{"formula": "CuRu2I6", "sg": "Cm", "xc": "r²SCAN", "remark": "the magnetic order is undecided", "magnetic moment [μB per atom]": 0.11}
{"formula": "Ba2NbO4", "sg": "#139", "xc": "r2SCAN+rVV10", "volume [Å³ per atom]": 15.9}
{"formula": "ScRh2In", "sg": "#225", "xc": "r²SCAN", "shear modulus [GPa]": 82, "Young's modulus [GPa]": 211}
{"formula": "CaLa4O2N3 (10-14)", "sg": "#166", "xc": "r2SCAN+rVV10", "work function [eV]": 2.49}